r²SCAN+rVV10 run on Nb2WMoS8 [No. 25], Ta at the Mo position, 1 in 4 (remark: doubtful: it includes the strain energy of another functional's geometry) finished: energy of substitution = -0.69 eV
DFT (PBE) run on rocksalt lead(II) telluride, Bi at the Te position, 1 in 16 (remark: doubtful: it includes the strain energy of another functional's geometry) finished: energy of substitution = 1.47 eV
r2SCAN meta-GGA run on rhombohedral Sb [R-3m], As substituting for Sb, 1 in 32 finished: energy of substitution = 0.07 eV
BLYP+D3 run on Al5P3As2 [No. 119], Zn at the Al position (next to 4 As), 1 in 25 (remark: doubtful: it includes the strain energy of another functional's geometry) finished: energy of substitution = 1.65 eV
rSCAN run on In3NPAs [P3m1], O substituting for N, 1 in 4 (remark: doubtful: it includes the strain energy of another functional's geometry) finished: energy of substitution = -2.97 eV
PET-MAD-S 1.6 (machine-learned potential) run on Ge5Si [No. 119], B at the Si position, 1 in 5 finished: energy of substitution = 0.61 eV
PET-OMat-S (machine-learned potential) run on Cd2SeTe [No. 115], I at the Se position, 1 in 8 finished: energy of substitution = 0.28 eV
r2SCAN meta-GGA run on W4Ge3Si5 [No. 38], Sn at the Ge position (site 2 of 3), 1 in 6 finished: energy of substitution = 1.18 eV
PBE+D3(BJ) run on ZrSnSe4 [No. 10], Sb at the Se position (next to 2 Sn and 1 Zr), 1 in 16 finished: energy of substitution = 1.20 eV
PET-OMat-S+D3(BJ) (machine-learned potential) run on MgZnSiGeO6 [No. 146], Cd at the Mg position, 1 in 4 finished: energy of substitution = 4.27 eV
DFT (PBE) run on InGaZnO4 (IGZO) [No. 160], Cd at the Ga position, 1 in 4 (remark: doubtful: it includes the strain energy of another functional's geometry) finished: energy of substitution = 3.56 eV
PET-OMat-S (machine-learned potential) run on PtAsCu6 [No. 225], Hg at the Pt position, 1 in 4 finished: energy of substitution = 1.40 eV
PET-OMat-S (machine-learned potential) run on zinc-blende SiGe [F-43m], Mn substituting for Si, 1 in 27 finished: energy of substitution = 1.77 eV
DFT (PBE) run on HfRh3 [Pm-3m], Sc substituting for Hf, 1 in 8 finished: energy of substitution = 0.70 eV
PET-OMat-S+D3(BJ) (machine-learned potential) run on CdHg4Te5 [No. 22], Bi at the Hg position (site 1 of 2), 1 in 12 finished: energy of substitution = 0.68 eV
DFT (PBEsol) run on rhombohedral LaAlO3 [R-3c], Sc substituting for Al, 1 in 8 (remark: doubtful) finished: energy of substitution = -0.44 eV